Computed values

Compound, System, Method, Remark, Computed maximum gap around the Fermi energy [eV], Computed occupied-unoccupied gap [eV], observed
NiAs-type MgTe, "Ge substitutional on Te (Ge_Te), 2.78% Ge", DFT-HSE06, "doubtful: the cells may be in different spin or electronic states, so their differences needn't come from the stated change", 0.437, 0.437, undoped MgTe (phase not stated): band gap 3.5 eV (approximate value)